PBE0-D3(BJ) on r2SCAN+rVV10 geometries predicts that the reaction Si-N + HCl → Si-Cl + H-N of one molecule with one Si-N bond in glassy Si₄O₅N₂ (single 1.62 Å bond picked for low TS energy, attacked Si 4-fold coordinated by N, leaving N 2-fold coordinated by Si, bond angle at that N 142°) (remark: the same calculation in r2SCAN+rVV10 missed its lab check on reaction energies; a learned potential made the glass; the attacked bond doesn't fully break) has a reaction energy (from the free gas and the empty glass, negative if favourable) of -1.00 eV.
PBEsol on r2SCAN geometries gives Ni_i in amorphous Nb₂O₅ (ground-state site in each structural model, averaged over models) (remark: not checked against measurements; a learned potential made the glass; charge or spin leaves the guest in some cells; an electronic state is unsure; this method may prefer other sites) a transition level above valence band (+2/0) of 2.24 eV.
r2SCAN+rVV10 gives the band of the C-C stretch of CH3 bonded to C (mixed with the rock of CH3 bonded to C; the higher in wavenumber of 2 such; one mode per cell) at the reacting site after the step Si-H* + Ru(EtCp)(dmpd) → Si-Ru(EtCp)* + Hdmpd (dmpd = 2,4-dimethylpentadienyl) on H-terminated Si(100)-(2×1) (one H per dimer atom) (in-plane cell area of 1.2 nm²) (remark: the product may have lower forms) a mean length of the stretching bonds of 1.522 Å, a Cartesian force constant between the bond's two atoms (along the bond) of 18.6 eV/Å² and a share of the named motion in the band of 32 %.
r2SCAN predicts that an O atom (bonded to 2 In and 2 Zn at 2.02 to 2.19 Å) in amorphous In-Ga-Zn-O (In:Ga:Zn = 1:1:4) (defect-free quenched configuration #6) (remark: such values missed their lab check; a learned potential made the glass; the sign means little, as η is near 1) has a quadrupole coupling C_Q of ¹⁷O of -2.63 MHz and a field-gradient asymmetry η of 0.98.
TASK on r2SCAN+rVV10 geometries gives a short-circuited Mo(110)/HfO₂(001)/Mo(110) capacitor with a polar Pca2_1 film (8 cation planes thick, bcc Mo strained to fit the film, abrupt single-domain model, polarization counted from cubic fluorite, with 1 O removed for each outermost cation at its top interface, at the bottom electrode) (remark: the same calculation in r2SCAN+rVV10 missed its lab check; includes any change in the interface's bonding) a change in the electron barrier on polarization switching (pointing away from the electrode minus toward it) of -0.74 eV.
r2SCAN on HSE06 geometries gives a defect pair of a Be-on-Al substitution and a Zr-on-Al substitution (Be_Al–Zr_Al) in wurtzite AlN (+1 charge state, S = 1/2, symmetry close to C1) a net spin on all the Al atoms of 0.00 electrons, a net spin on all the Be atoms of 0.00 electrons, a net spin on all the N atoms of 0.99 electrons and a net spin on all the Zr atoms of 0.00 electrons.
ωB97X-D3(BJ) gives gaseous Hf(vinyl)(NMe2)3⁻ (doublet, anion of: tris(dimethylamido)(vinyl)hafnium) (remark: the ion is at best metastable) a lowest Hirshfeld spin population on one dimethylamido ligand of 0.01 and a highest Hirshfeld spin population on one dimethylamido ligand of 0.04.
PBE0-D3(BJ)//ωB97X-D3(BJ) gives the abstraction AlCl₃(g) + GeH₃(g) → AlCl₂(g) + GeH₃Cl(g) a reaction enthalpy at 298 K of 65.5 kJ/mol.
r2SCAN on HSE06 geometries predicts that a defect pair of a vanadium-on-Si substitution and a H interstitial in 4H-SiC (4H polytype, charge -2, spin 1, on the quasi-cubic site of Si, about Cs symmetry, nucleus: Si with 4 C at 1.82 to 1.91 Å, 3.08 Å from the atom with the most spin, mean of 2 alike) has a net spin on the atom (in its Voronoi cell) of 0.006 electrons.
r2SCAN predicts that La at the coincidence boundary between Cu (111) and Ru (0001) (solute on the most compressed Cu site, 1 solute per 0.72 nm², 13:12 surface-cell match, 16.1° rotation, Ru strained -2.7% and -2.7%) (remark: not checked against measurements; an idealized interface, with no sites tried inside the Ru) has a segregation energy from a substitutional site in bulk Cu (negative if bound) of 0.15 eV.
RPBE on r2SCAN geometries predicts that vacancy-mediated Ag diffusion in RuSi (space group Pm-3m, no. 221) (Si-site substitutional–vacancy pair, vacancy also on the Si site) (remark: not checked against measurements; activation energies built on it missed their lab check) has a migration barrier (in all three dimensions) of 2.11 eV and a top of the highest hop in which the guest moves (above the lowest guest-vacancy pair) of 2.11 eV.
HSE06 gives Au on Zn's site in wurtzite ZnO (space group P63mc) (in its lowest form at each charge) (remark: not checked against measurements) a lowest principal value of the elastic dipole (positive if it expands the crystal) (charge -1, Fermi level at the valence band top) of 7.7 eV, a middle principal value of the elastic dipole (positive if it expands the crystal) (charge -1, Fermi level at the valence band top) of 8.2 eV and a highest principal value of the elastic dipole (positive if it expands the crystal) (charge -1, Fermi level at the valence band top) of 9.3 eV.
PBEsol predicts that the band of the umbrella of CH3 bonded to N (mixed with the antisymmetric deformation of CH3 bonded to N; 3 modes per cell) at the reacting site before the step NMe2* + H* → HNMe2 (earlier: HNMe2 dissociates at a bond to H) on clean Ir(111) surface (in-plane cell area of 1.0 nm²) (remark: not checked against measurements) has an infrared intensity (per cell, field normal to the surface) of 3.0 km/mol.
r2SCAN+rVV10 predicts that a surface N atom (bonded to 3 Ga, and to C of the adsorbate; level with the adsorbate-free surface's top heavy atom) beside intact adsorbed CO on pristine GaN (10-10) facet (coverage 1.01 × 10¹⁴ cm⁻²) has a shortest bond length N-Ga of 1.92 Å, a longest bond length N-Ga of 2.23 Å and a bond length N-C (to the adsorbate) of 1.38 Å.
HSE06 (relaxed in HSE06) gives an interstitial N2 molecule in amorphous In-Ga-Zn oxide (In:Ga:Zn = 2:2:1) (remark: a learned potential made the glass; not checked against measurements; a lower hop is often missed; one hop doesn't show how mobile it is; the sites that gave a value needn't be typical) a standard deviation over sites beside voids of the lowest single-hop barrier (charge 0, N2 moves to another place) of 0.54 eV.
DD-PBE0 predicts that H_i in a-Sn-Zn-O (Sn:Zn = 1:1) (sample #6 (155 atoms), Fermi level at the CBM, relative to ½H₂) (remark: a learned potential made the glass; not checked against measurements; includes a lasting rearrangement of the glass) has a formation energy at the most stable site (charge -1, as a hydroxyl beside two trapped electrons) of 0.40 eV.
r2SCAN with HSE06 band edges gives a Li-on-Pb substitution (Li_Pb) in tetragonal perovskite PbTiO₃ (μ_i = μ_i(pure element) for every species) (remark: not checked against measurements) a formation energy with Fermi level in mid gap of -1.26 eV and a most stable charge with Fermi level in mid gap of -1 e.
ωB97X-D3(BJ) gives the gas-phase reaction HfCpCl3 + SiH(OSiH3)3 → Hf(Si(OSiH3)3)Cl3 + CpH (second reactant: a molecular model of a hydride; surface modeled: silica) (remark: the new group bends back onto the metal, which a surface may not allow) a reaction entropy at 298 K and 1 bar of 7.4 J/(mol K) and a zero-point contribution to the reaction enthalpy of -2.3 kJ/mol.
CCSD(T)//ωB97X-D3(BJ) gives gas-phase dissociative attachment (e + Zr(GeH₃)Cl₃ → GeH₃⁻ + ZrCl₃) (remark: not checked against measurements) a thermochemical threshold energy at 0 K of 0.76 eV.
LAK on r2SCAN geometries predicts that an O atom (bonded to 3 In and 1 Ga; to 2 In and 1 Ga without the defect; 2.49 Å from the defect) at an O vacancy holding one H (charge -1; as H on metal; the missing O was bonded to 3 In and 1 Ga; nearest metals In at 2.0 Å, Ga at 2.1 Å, In at 2.2 Å, In at 2.2 Å and Zn at 3.3 Å) in amorphous In-Ga-Zn-O (In:Ga:Zn = 3:1:2) (remark: such values missed their lab check; a learned potential made the glass; it may ionize in a larger cell; metals trap two of the electrons, and in HSE06 such forms are almost never as stable as charge +1; the sign means little, as η is near 1) has a quadrupole coupling C_Q of ¹⁷O of -2.49 MHz.
HSE06 gives interstitial carbon close to the interface of SiO₂ with the (001) face of silicon (model 2) (1.3 Å into the Si from interface 1, bonded to 3 Si at charge +1, bonded to 3 Si at charge -2) (remark: one site in one model; one charge is only metastable; includes a wider rearrangement of the stack; the defect moves or rebonds away from this site; this method missed its lab check) a transition level above valence band of Si (+1/0) of -0.01 eV, a transition level below conduction band of Si (+1/0) of 1.14 eV, a transition level above valence band of amorphous SiO2 (+1/0) of 3.75 eV and a transition level below conduction band of amorphous SiO2 (+1/0) of 3.72 eV.
r2SCAN ΔSCF on r2SCAN+rVV10 geometries predicts that a C atom (bonded to 3 H and Ga; one of 2 alike) of intact adsorbed GaMe3 on bare amorphous Al2O3 (coverage 0.90 per nm²) (remark: its lab check passed, but had no case like this; one small patch, and a learned potential made the glass; partly dissociated, with a bond stretched by over 18%; at best metastable, as a reacted form is lower) has a core-level C 1s binding energy (from the vacuum level of the adsorbate-free surface, calibrated to one measured line) of 289.68 eV.
LAK on r2SCAN geometries predicts that an O atom (bonded to 2 Ga and 1 Zn; 3.34 Å from the defect) at an O vacancy with one H 3.9 Å away (charge +1; as H on metal; the missing O was bonded to 3 Ga; the metals nearest to the vacant site are Ga at 1.8 Å, Ga at 2.1 Å, Ga at 2.4 Å, Ga at 2.9 Å and Ga at 3.2 Å) in amorphous Ga-Zn-O with Ga:Zn = 5:1 (remark: such values missed their lab check; a learned potential made the glass) has a quadrupole coupling C_Q of ¹⁷O of 5.62 MHz.
optB88-vdW on rev-vdW-DF2 geometries gives an ordered monolayer of the alkyne C20H38 (R-C≡CH → RCC* + ½ H2, R = octadecyl) on adsorbate-free TiN(100) (coverage 4.48 molecules nm⁻², 2 per surface cell) (remark: not checked against measurements; noisy by about 0.05 eV) a work function of the uncoated surface of 3.19 eV.
r2SCAN+rVV10 gives an antiparallel bilayer of GaSe-type AlSe on PtSe2 with its upper layer shifted 5/12 of the cell's long diagonal from AbC CbbC stacking (sites lettered from the bottom, anions in capitals, strained to a common lattice, AbC AccA is at 1/3) (remark: not checked against measurements) an energy relative to AbC AccA stacking of 8.60 meV per unit cell, an interlayer spacing between the facing atomic planes of 3.300 Å and an electrostatic potential step (vacuum above minus below) of 205.8 mV.
transition-state theory on RPBE//r2SCAN+rVV10 gives the reaction Sb(CH3)3(g) → Sb(CH3)2* + CH3* (dissociative adsorption; Sb(CH3)2 goes to the Ga atom and CH3 to the As atom) at two bonded surface atoms (bare Ga and bare As) on clean GaAs(111)A-(2×2) surface (A = 1.66 nm² per surface cell) (remark: r2SCAN+rVV10 missed its lab check on barriers; a structure isn't fully relaxed) a log10 of the rate of crossing the barrier in s⁻¹ (from the gas at 1 Torr, per free site, 400 °C) of -17.5, a log10 of the rate of crossing the barrier in s⁻¹ (from the gas at 1 Torr, per free site, 550 °C) of -14.0 and a log10 of the rate of crossing the barrier in s⁻¹ (from the gas at 1 Torr, per free site, 700 °C) of -11.5.
G0W0@ωB97X-D3(BJ)//ωB97X-D3(BJ) predicts that gaseous RhCp(CO)(SMe2) (name: carbonyl(cyclopentadienyl)(dimethyl sulfide)rhodium) (remark: not checked against measurements) has a binding energy of occupied level 13 (counted from the highest, with levels of like energy grouped) of 14.6 eV, a binding energy of occupied level 14 (counted from the highest, with levels of like energy grouped) of 14.8 eV, a binding energy of occupied level 15 (counted from the highest, with levels of like energy grouped) of 15.1 eV, a binding energy of occupied level 16 (counted from the highest, with levels of like energy grouped) of 15.7 eV, a binding energy of occupied level 17 (counted from the highest, with levels of like energy grouped) of 15.8 eV and a binding energy of occupied level 18 (counted from the highest, with levels of like energy grouped) of 17.3 eV.
transition-state theory on HSE06-D3(BJ)//r2SCAN+rVV10 predicts that the reaction Al(CH3)2* → AlCH3* + CH3* (decomposition of an adsorbed fragment; the group's CH3 moves to a surface Ge atom that is three or more bonds from its site, and its Al atom bonds to a surface Ge atom that is bonded to its site) at neighbouring atoms of two dimers in one row (Ge-Al(CH3)2 and Ge-CH3) on otherwise clean Ge(001)-(2×1) surface (A = 2.56 nm² per surface cell) (remark: r2SCAN+rVV10 missed its lab check on barriers; a higher saddle may lie on the way; may be too high, as neighbouring dimers tilt alike at a saddle; the surface rearranged as it relaxed) has a log10 of the rate constant of crossing the barrier in s⁻¹ (from an intermediate, 300 °C) of 6.7, a log10 of the rate constant of crossing the barrier in s⁻¹ (from an intermediate, 400 °C) of 7.6 and a log10 of the rate constant of crossing the barrier in s⁻¹ (from an intermediate, 500 °C) of 8.3.
DLPNO-CCSD(T)/CBS//B3LYP-D4 plus ωB97M-V/SMD solvation gives the aqueous reaction NH2OH + SiH2(OH)(SbH2) → SiH2(OH)(ONH2) + SbH3 (undissociated molecules at 1 mol/L in pure water, no explicit solvent) (remark: checked against only a few measurements) a Gibbs energy of reaction at 25 °C of -71.1 kJ/mol.
HSE06 gives a defect pair of a Mg-on-Ga substitution and a Ga vacancy defect (Mg_Ga–Vac_Ga) in monoclinic Ga₂O₃ (on Ga bonded to 4 O at 1.84 Å on average and Ga bonded to 4 O at 1.84 Å on average, magnetization 1 μB per cell at charge +1 and 2 μB per cell at charge 0, not the lowest-energy form at charge 0) (remark: the same atoms are lower as another defect; one charge is never the lowest (negative U); the pair isn't bound at some charges; from an extrapolated curve; such values missed their lab check) a relaxation energy (charge 0, from the geometry of charge +1) of 4.07 eV and a Huang Rhys factor (charge 0, from the geometry of charge +1) of 130.
r2SCAN predicts that an O atom (bonded to 2 In and 1 Ga; 2.87 Å from the defect) at an O vacancy (charge +2; the missing O was bonded to 1 In, 2 Ga and 1 Zn; nearest metals Zn at 2.2 Å, Ga at 2.3 Å, Ga at 2.3 Å, In at 2.5 Å and Ga at 3.3 Å) in amorphous In-Ga-Zn oxide (In:Ga:Zn = 2:3:1) (remark: not checked against measurements; a learned potential made the glass; includes a lasting rearrangement of the glass; without the cell's charged background, about 0.2 eV higher per unit of positive charge; with the core hole its sign may differ) has an initial-state O 1s binding-energy shift (relative to its element's mean in the defect-free film) of -0.12 eV and an initial-state O 1s binding-energy shift (relative to the same atom without the defect) of 0.33 eV.
DD-RSH-CAM gives Cr on C's site in Si2CN4 (space group Aea2) a distance from the Cr atom to its nearest neighbour, N (charge -1) of 1.71 Å, a displacement of the Cr atom from the lattice site (charge -1) of 1.00 Å, a distance from the Cr atom to its nearest neighbour, N (charge -2) of 1.74 Å, a displacement of the Cr atom from the lattice site (charge -2) of 1.18 Å, a distance from the Cr atom to its nearest neighbour, N (charge -4) of 1.74 Å and a displacement of the Cr atom from the lattice site (charge -4) of 1.23 Å.